Simulation summary

Formula & Symmetry & System & Functional & Remark & Result \\
\hline
cubic calcium difluoride & - & oxygen–oxygen complex (O$_\text{F}$–O$_\text{F}$) & hybrid DFT (HSE06) & shallow levels aren't counted & highest charge state in which the defect is stable 2 e; lowest stable charge state q$_{min}$ -2 e \\
rock-salt barium monoselenide & #225 & bromine substitutional on selenium & r2SCAN+rVV10 with HSE06 band edges & - & (0/+1) defect level above the top of the valence band 2.77 eV; donor ionization energy (0/+1) 0.04 eV \\
tetragonal Ti$_{3}$Cu$_{4}$ & #139 & - & DFT (r2SCAN) & - & net magnetic moment μ 0.00 μB per atom \\
stannite-type Cu$_{2}$CdGeTe$_{4}$ & - & praseodymium substitutional on cadmium, at the allowed chemical potentials that minimize its formation energy & r2SCAN+rVV10 with HSE06 band edges & - & defect formation enthalpy with the Fermi energy at midgap 1.64 eV \\
monoclinic AgInGa$_{4}$Te$_{8}$ (001) surface & #5 & Te termination above Ga, Te and Te, from the bulk band edges & r2SCAN+rVV10 & - & ionization potential (IP) 5.04 eV \\
monoclinic chromium(IV) fluoride (100) surface & #15 & F termination above F and CrF & r2SCAN+U+rVV10 & - & perpendicular relaxation of the outermost fluorine atoms away from the slab's central plane -0.01 angstrom \\
double perovskite NaPr$_{2}$IrO$_{6}$ (11-3) surface & - & O termination above 2 O & DFT (r2SCAN) & - & perpendicular relaxation of the outermost oxygen atoms away from the slab's central plane -0.16 angstrom \\
orthorhombic CoAl$_{3}$ (010) surface & #62 & Al termination above CoAl & DFT (r2SCAN) & - & work function 3.69 eV \\
half-Heusler MgPtSb & F-43m & (110) surface, ending in MgPtSb over MgPtSb & DFT (r2SCAN) & - & surface energy σ 0.99 J m-2 \\
orthorhombic barium magnesium tetrafluoride (100) surface & #36 & BaMgF$_{4}$ termination above BaMgF$_{4}$, from the bulk band edges & DFT (r2SCAN) & - & electron affinity χ -0.50 eV \\
natrolite (Na$_{2}$Al$_{2}$Si$_{3}$O$_{10}$·2H$_{2}$O) & - & (100) surface plane, half a layer of O termination above SiOH, half a layer of O and O, from the bulk band edges & DFT (r2SCAN) & - & ionization potential (IP) 7.38 eV \\
La4N2S3 & Pnnm & (010) surface, ending in S over La & DFT (r2SCAN) & - & isotropic part of the surface stress tensor (positive for tension) 0.1 N/m \\
CeRu2Si2 & I4/mmm & (101) surface, ending in half a plane of Ce over Ru & DFT (r2SCAN) & - & sphere-integrated magnetisation of the outermost cerium atoms 1.02 μ_B \\
tetragonal ordered GaSb$_{0.75}$As$_{0.25}$ & #121 & small electron polaron & r2SCAN+rVV10 & no self-trapped carrier was found & polaron binding energy 0.00 eV \\
monoclinic CoNi$_{5}$ (001) surface & #12 & half a layer of Ni termination above Ni, Ni and Co & DFT (r2SCAN) & - & surface energy σ 2.49 J m-2 \\
monoclinic Ca$_{3}$Zn$_{2}$Al$_{4}$ (100) surface & #12 & Al termination above Al and, on the other side, Ca termination above Zn & DFT (r2SCAN) & - & average surface energy of the two slab faces 0.90 J m-2; average isotropic surface stress (positive = tensile) 0.3 N/m \\
rutile (titanium(IV) oxide) & - & oxygen–titanium divacancy (V$_\text{O}$–V$_\text{Ti}$) & DFT (r2SCAN) & sensitive to the host's soft mode & pairing energy (V$_\text{O}$[+2] + V$_\text{Ti}$[-4] → (V$_\text{O}$-V$_\text{Ti}$)[-2], energy released on pairing) 0.98 eV \\
monoclinic copper germanium sulphide & - & fluorine substitutional on sulfur, under growth conditions most conducive to the defect, on the 4a site at (0.38, 0.08, 0.13) & r2SCAN with HSE06 band edges & - & E$_{f}$(q = -1, E$_{F}$ = E$_{VBM}$) 2.24 eV \\
tetragonal ordered Ga$_{0.5}$Al$_{0.5}$N & #122 & aluminum-site vacancy, at the allowed chemical potentials that minimize its formation energy & r2SCAN with HSE06 band edges & - & defect formation enthalpy with the Fermi energy at midgap 7.57 eV \\
cubic Zr$_{3}$Al$_{3}$N & #227 & neutral aluminum-site vacancy, 16c position, (x, y, z) = (0, 0, 0), aluminum-rich environment & DFT (r2SCAN) & - & formation energy of the unrelaxed defect 2.31 eV; change in total magnetic moment 0.0 μ_B \\
orthorhombic LiZn(CO$_{3}$)(OH) & #31 & chlorine substitutional on oxygen, under growth conditions most conducive to the defect, on the 2a site at (0, 0.53, 0.94) & r2SCAN with HSE06 band edges & - & E$_{f}$(q = +1, E$_{F}$ = E$_{VBM}$) -1.24 eV; E$_{f}$(q = -1, E$_{F}$ = E$_{VBM}$) 7.36 eV \\
β-trilithium tantalate & #15 & - & DFT (r2SCAN) & - & E above hull 0.0 meV atom⁻¹; E$_{coh}$ 5.72 eV/atom; theoretical density 5.93 g/cc; SOC-corrected formation energy -2.709 eV/atom \\
ordered zinc-blende Si$_{0.5}$Ge$_{0.5}$ & #216 & palladium interstitial migration, net charge 0 & DFT (r2SCAN) & - & 3D migration energy barrier E$_{m}$ 0.32 eV \\
hexagonal Ni$_{7}$B$_{3}$ (10-10) surface & #186 & Ni termination above 2 Ni & DFT (r2SCAN) & - & perpendicular relaxation of the outermost nickel atoms away from the slab's central plane -0.11 angstrom \\